Computed values

Q: What does r²SCAN give for a neutral vacancy on the tungsten sublattice (VW) (site 2 of 2) in orthorhombic zirconium tungsten oxide ZrW$_{2}$O$_{8}$ (space group Pmn2$_{1}$) (44-atom cell, from the pure elements)?
A: The formation energy E$_{f}$ is 14.36 eV.